At the r2SCAN level, Ta in Im-3m (in biaxial tension in (111), equal strains in the plane, free along its normal) (remark: past the first instability in r2SCAN) shows a mean in-plane true stress (at 8% biaxial strain) of 16.6 GPa, a mean in-plane true stress (at 10% biaxial strain) of 20.8 GPa, a mean in-plane true stress (at 12% biaxial strain) of 25.0 GPa, a mean in-plane true stress (at 14% biaxial strain) of 28.4 GPa, a mean in-plane true stress (at 16% biaxial strain) of 31.0 GPa and a mean in-plane true stress (at 18% biaxial strain) of 32.9 GPa.

At the RPBE level, NiSi in Pnma, no. 62 (structure type MnP, b < a < c, biaxial tension with ε$_{xx}$ = ε$_{yy}$ and σ$_{zz}$ = 0, z ⊥ (010)) (remark: not well converged with the k-mesh, so an early peak may not be real) shows a mean in-plane true stress (at 0.8% biaxial strain) of 0.90 GPa, a mean in-plane true stress (at 1.4% biaxial strain) of 1.59 GPa, a mean in-plane true stress (at 1.7% biaxial strain) of 1.86 GPa, a mean in-plane true stress (at 2% biaxial strain) of 1.85 GPa, a mean in-plane true stress (at 2.5% biaxial strain) of 1.65 GPa and a mean in-plane true stress (at 3% biaxial strain) of 1.75 GPa.

According to r2SCAN, Rh in Fm$\bar{3}$m, no. 225 (under equibiaxial tensile strain in the (111) plane, relaxed along the normal) (remark: run without spin, though a magnetic state lies lower at the highest stress; past the first instability in r2SCAN) has a mean in-plane true stress (at 10% biaxial strain) of 31.8 GPa, a mean in-plane true stress (at 12% biaxial strain) of 33.2 GPa, a mean in-plane true stress (at 14% biaxial strain) of 33.5 GPa and a mean in-plane true stress (at 16% biaxial strain) of 32.6 GPa.

At the r2SCAN level, WSi$_{2}$ in I4/mmm, no. 139 (C11b structure, equibiaxial tension in the (001) plane, out-of-plane stress relaxed) shows a mean in-plane true stress (at 12% biaxial strain) of 36.6 GPa.

According to RPBE, Mo in Im$\bar{3}$m, no. 229 (under equibiaxial tensile strain in the (100) plane, relaxed along the normal) has a mean in-plane true stress (at 9% biaxial strain) of 26.4 GPa and a mean in-plane true stress (at 10% biaxial strain) of 23.6 GPa.

According to PBEsol, InP in F$\bar{4}$3m, no. 216 (under equibiaxial tensile strain in the (111) plane, relaxed along the normal) has a mean in-plane true stress (at 12% biaxial strain) of 10.4 GPa, a mean in-plane true stress (at 14% biaxial strain) of 11.0 GPa, a mean in-plane true stress (at 16% biaxial strain) of 11.4 GPa, a mean in-plane true stress (at 18% biaxial strain) of 11.7 GPa, a mean in-plane true stress (at 20% biaxial strain) of 11.8 GPa and a mean in-plane true stress (at 22% biaxial strain) of 11.7 GPa.

At the RPBE level, SiO$_{2}$ in P3$_{1}$21, no. 152 (α-quartz form, balanced biaxial tensile strain parallel to (10$\bar{1}$0), with Poisson relaxation along the normal) shows a mean in-plane true stress (at 0.8% biaxial strain) of 0.79 GPa, a mean in-plane true stress (at 2% biaxial strain) of 2.81 GPa, a mean in-plane true stress (at 2.5% biaxial strain) of 3.85 GPa, a mean in-plane true stress (at 3% biaxial strain) of 4.86 GPa, a mean in-plane true stress (at 4% biaxial strain) of 6.90 GPa and a mean in-plane true stress (at 6% biaxial strain) of 10.9 GPa.

At the PBEsol level, MoSi2 in I4/mmm (C11b structure, in biaxial tension in (100), equal strains in the plane, free along its normal) (remark: past the first instability in r2SCAN) shows a mean in-plane true stress (at 10% biaxial strain) of 29.7 GPa, a mean in-plane true stress (at 12% biaxial strain) of 30.6 GPa, a mean in-plane true stress (at 13% biaxial strain) of 30.3 GPa and a mean in-plane true stress (at 14% biaxial strain) of 27.7 GPa.

According to r2SCAN, C in Fd-3m (in biaxial tension in (100), equal strains in the plane, free along its normal) has a mean in-plane true stress (at 12% biaxial strain) of 91.8 GPa, a mean in-plane true stress (at 14% biaxial strain) of 99.2 GPa, a mean in-plane true stress (at 16% biaxial strain) of 105.0 GPa, a mean in-plane true stress (at 18% biaxial strain) of 109.3 GPa, a mean in-plane true stress (at 20% biaxial strain) of 112.3 GPa and a mean in-plane true stress (at 22% biaxial strain) of 114.2 GPa.

According to PBEsol, Ge in Fd$\bar{3}$m, no. 227 (under equibiaxial tensile strain in the (111) plane, relaxed along the normal) has a mean in-plane true stress (at 24% biaxial strain) of 11.7 GPa.

At the r2SCAN level, SiC in P6$_{3}$mc, no. 186 (4H phase, isotropic in-plane tensile strain in (0001), relaxed along the plane normal) shows a mean in-plane true stress (at 24% biaxial strain) of 47.8 GPa and a mean in-plane true stress (at 26% biaxial strain) of 46.7 GPa.

According to RPBE, Al$_{2}$O$_{3}$ in R$\bar{3}$c, no. 167 (corundum-type, isotropic in-plane tensile strain in (10$\bar{1}$0), zero stress normal to the plane) (remark: past the peak, where the crystal may have given way; past the first instability in r2SCAN) has a mean in-plane true stress (at 9.2% biaxial strain) of 25.0 GPa.

At the r2SCAN level, Si$_{3}$N$_{4}$ in P6$_{3}$/m, no. 176 (β-Si$_{3}$N$_{4}$ structure, equibiaxial tensile strain in the (11$\bar{2}$0) plane, out-of-plane lattice relaxed) (remark: past the peak, where the crystal may have given way; past the first instability in r2SCAN) shows a mean in-plane true stress (at 21% biaxial strain) of 50.0 GPa.

At the RPBE level, CoSi$_{2}$ in Fm$\bar{3}$m, no. 225 (fluorite structure, equibiaxial tensile strain in the (111) plane, relaxed along the plane normal) (remark: past the first instability in r2SCAN) shows a mean in-plane true stress (at 6% biaxial strain) of 15.6 GPa, a mean in-plane true stress (at 8% biaxial strain) of 19.2 GPa, a mean in-plane true stress (at 10% biaxial strain) of 22.4 GPa, a mean in-plane true stress (at 12% biaxial strain) of 24.8 GPa, a mean in-plane true stress (at 14% biaxial strain) of 26.6 GPa and a mean in-plane true stress (at 16% biaxial strain) of 27.5 GPa.